At the HSE06 + one-dimensional multiphonon theory level, a Te dopant on an O site in monoclinic HfO2 (on the O site with 3 Hf neighbours at a mean 2.08 Å, net spin 1 μB at charge +1 and 0 μB at charge 0) (remark: it has rearranged away from the named sites; one charge is never the lowest (negative U); other routes probably dominate; depends on where the coupling is taken; such values missed their lab check badly, and real capture can be far faster) shows a direct multiphonon capture cross-section at 300 K (electron capture at charge +1) of 3.1e-22 cm², a direct multiphonon capture cross-section at 150 K (electron capture at charge +1) of 7.7e-24 cm², a direct multiphonon capture cross-section at 450 K (electron capture at charge +1) of 7.5e-21 cm², a direct multiphonon capture coefficient at 300 K (electron capture at charge +1) of 2.9e-15 cm³/s and an activation energy of the capture cross-section near 300 K (electron capture at charge +1) of 0.19 eV.